Simulation summary

Os2SrP2 [I4/mmm] / DFT (r2SCAN) / mean Bader charge on strontium atoms 1.46 e / mean Bader charge on osmium atoms -0.28 e / mean Bader charge on phosphorus atoms -0.45 e
C10H10CoI [Cmcm] / r²SCAN+rVV10 / magnitude of e²qQ/h at the I site 18.6 MHz / highest NQR transition frequency for I 5.50 MHz